Sn_3 on H-terminated Si(100)-(2×1), one H per dimer atom
functional: r²SCAN+rVV10
remark: this method missed its lab check; reactions weren't searched for, so a lower one may exist
energy of a form that breaks surface bonds, relative to the lowest intact form: -1.08 eV

supported Mn_4 cluster on a single layer of MoTe2
functional: r²SCAN+rVV10
remark: this method missed its lab check; reactions weren't searched for, so a lower one may exist
energy of a form that breaks surface bonds, relative to the lowest intact form: -4.32 eV

a 3-atom Fe cluster on α-cristobalite SiO2(101) with 4.9 single silanols per nm²
functional: r²SCAN+rVV10
remark: this method missed its lab check; reactions weren't searched for, so a lower one may exist
energy of a form that breaks surface bonds, relative to the lowest intact form: -1.50 eV

a 6-atom Ni cluster on monolayer 1T-PtSe2
functional: r²SCAN+rVV10
remark: this method missed its lab check; reactions weren't searched for, so a lower one may exist
energy of a form that breaks surface bonds, relative to the lowest intact form: -5.28 eV

cluster of 4 Ti atoms on the clean rutile TiO2(110) surface
functional: r²SCAN+rVV10
remark: depends on the slab's thickness; this method missed its lab check; reactions weren't searched for, so a lower one may exist
energy of a form that breaks surface bonds, relative to the lowest intact form: -1.17 eV

a 5-atom Nb cluster on bare cubic TaN(100), distorted
functional: DFT-PBEsol
remark: a soft, vacancy-free slab, unlike the real crystal; the same calculation in r2SCAN+rVV10 missed its lab check; reactions weren't searched for, so a lower one may exist
energy of a form that breaks surface bonds, relative to the lowest intact form: -0.48 eV

a 5-atom Re cluster on monolayer 1T-HfS2
functional: r²SCAN+rVV10
remark: this method missed its lab check; reactions weren't searched for, so a lower one may exist
energy of a form that breaks surface bonds, relative to the lowest intact form: -3.01 eV